Simulation summary

At the r2SCAN+rVV10 level, InSb3 [P4/nmm] shows a Vzz(In) of -1.34 ×10²¹ V/m², an EFG asymmetry (In) of 0.00, an In NQCC (absolute value) of 25.0 MHz and a highest NQR transition frequency for In of 4.17 MHz.
At the r²SCAN level, CaAu3Ga2 [P63/mmc] shows a Vzz(Ca) of -0.51 ×10²¹ V/m², an EFG asymmetry (Ca) of 0.00, a Ca NQCC (absolute value) of 0.503 MHz, a highest NQR transition frequency for Ca of 0.108 MHz, a Vzz(Ga) of 7.27 ×10²¹ V/m² and an EFG asymmetry (Ga) of 0.00.
According to r²SCAN, La3Ir7Zn2 [R-3m] has a Vzz(Zn) of -8.46 ×10²¹ V/m², an EFG asymmetry (Zn) of 0.00, a Zn NQCC (absolute value) of 25.0 MHz and a highest NQR transition frequency for Zn of 7.49 MHz.
At the r²SCAN level, CeGdO2Te [I4mm] shows a Vzz(Gd) of 16.1 ×10²¹ V/m², an EFG asymmetry (Gd) of 0.04, a Gd NQCC (absolute value) of 493 MHz, a highest NQR transition frequency for Gd of 247 MHz, a Vzz(O) of -0.94 ×10²¹ V/m² and an EFG asymmetry (O) of 0.16.